Compound & System & Method & Remark & Thermochemical onset at 0 K [eV] \\
\hline
N⁺ + Cl + 2e⁻ channel of gas-phase NCl electron ionization & - & r2SCAN-D4//ωB97X-D3(BJ) & not checked against measurements & 17.82 \\
gas-phase dissociative ionization e⁻ + SiCl2(thf) → SiCl2 + THF⁺ + 2 e⁻ & thf: tetrahydrofuran & ωB97M-V//ωB97X-D3(BJ) & not checked against measurements & 10.03 \\
the gas-phase dissociative ionization e⁻ + Al(OMe)2 → Al(OMe)⁺ + OCH3 + 2 e⁻ & - & B2GP-PLYP-D3(BJ)//ωB97X-D3(BJ) & not checked against measurements & 11.39 \\
the gas-phase dissociative ionization e⁻ + CFBr2I → CFBrI⁺ + Br + 2 e⁻ & - & B2GP-PLYP-D3(BJ)//ωB97X-D3(BJ) & this method's mean absolute error is over its lab check's limit & 10.21 \\
dissociative ionization of gaseous CoF2Cl into CoF2 + Cl⁺ + 2 e⁻ by electron impact & - & ωB97M-V//ωB97X-D3(BJ) & not checked against measurements & 14.86 \\
gas-phase ion-pair dissociation e⁻ + CHF3 → CHF2⁺ + F⁻ + e⁻ & - & CCSD(T)//ωB97X-D3(BJ) & not checked against measurements & 10.76 \\
dissociative ionization of gaseous YHCl2 into YHCl + Cl⁺ + 2 e⁻ by electron impact & - & PBE0-D3(BJ)//ωB97X-D3(BJ) & not checked against measurements & 18.26 \\
gas-phase dissociative electron attachment e⁻ + GeH3(OSiMe3) → GeH3 + OSiMe3⁻ & - & PBE0-D3(BJ)//ωB97X-D3(BJ) & not checked against measurements & 1.51 \\
gas-phase dissociative electron attachment e⁻ + Sn(vinyl)2 → Sn(vinyl) + C2H3⁻ & - & ωB97M-V//ωB97X-D3(BJ) & not checked against measurements & 2.10 \\
gas-phase ion-pair formation e⁻ + iPrOH → (CH3)2COH⁺ + H⁻ + e⁻ & parent molecule: isopropanol & B2GP-PLYP-D3(BJ)//ωB97X-D3(BJ) & not checked against measurements & 9.48 \\
gas-phase ion-pair dissociation e⁻ + CH2FCH2 → C2H4⁺ + F⁻ + e⁻ & parent molecule: 2-fluoroethyl radical & CCSD(T)//ωB97X-D3(BJ) & not checked against measurements & 9.05 \\
gas-phase dissociative electron attachment e⁻ + AlMe2(SiMe3) → AlMe(SiMe3)⁻ + CH3 & - & r2SCAN-D4//ωB97X-D3(BJ) & not checked against measurements & 2.24 \\
gas-phase ion-pair formation e⁻ + SH(NEtMe) → SH⁻ + NEtMe⁺ (rearranged) + e⁻ & - & r2SCAN-D4//ωB97X-D3(BJ) & not checked against measurements & 5.41 \\
gas-phase ion-pair dissociation e⁻ + P(O)H → PH⁺ + O⁻ + e⁻ & - & B2GP-PLYP-D3(BJ)//ωB97X-D3(BJ) & not checked against measurements & 14.42 \\
gas-phase dissociative electron attachment e⁻ + Si(OH)(OEt)3 → Si(OEt)3⁻ + OH & - & B2GP-PLYP-D3(BJ)//ωB97X-D3(BJ) & not checked against measurements & 4.48 \\
gas-phase dissociative electron attachment e⁻ + AlH3(OMe2) → AlH2(OMe2) + H⁻ & - & ωB97M-V//ωB97X-D3(BJ) & not checked against measurements & 3.06 \\
gas-phase electron-impact dissociative ionization e + Co(CO)2(NO)(N2) → Co(CO)2(N2)⁺ + NO + 2e & - & r2SCAN-D4//ωB97X-D3(BJ) & not checked against measurements & 9.92 \\
the gas-phase dissociative electron attachment e⁻ + AlMe2(NSi2H6) → AlMe2⁻ + NSi2H6 & - & ωB97M-V//ωB97X-D3(BJ) & not checked against measurements & 4.11 \\
the gas-phase dissociative electron attachment e⁻ + Al(vinyl)3 → Al(vinyl)2 + C2H3⁻ & - & r2SCAN-D4//ωB97X-D3(BJ) & not checked against measurements & 3.18 \\
dissociative electron attachment to gas-phase SiF(SH) producing SiF⁻ and SH & - & CCSD(T)//ωB97X-D3(BJ) & not checked against measurements & 2.89 \\
dissociative ionization of gaseous MoOF4 into MoOF3 + F⁺ + 2 e⁻ by electron impact & - & r2SCAN-D4//ωB97X-D3(BJ) & not checked against measurements & 22.28 \\
Cl-atom loss on electron ionization of gaseous AlCl(NH3) (products: Al(NH3)⁺ + Cl + 2 e⁻) & - & CCSD(T)//ωB97X-D3(BJ) & not checked against measurements & 10.08 \\
dissociative electron attachment to gas-phase RhOF yielding RhF⁻ + O & - & PBE0-D3(BJ)//ωB97X-D3(BJ) & not checked against measurements; a ground state's spin is unsure & 2.83 \\
the gas-phase dissociative ionization e⁻ + InMe3(NCMe) → InMe3⁺ + MeCN + 2 e⁻ & NCMe: acetonitrile & PBE0-D3(BJ)//ωB97X-D3(BJ) & not checked against measurements & 8.33 \\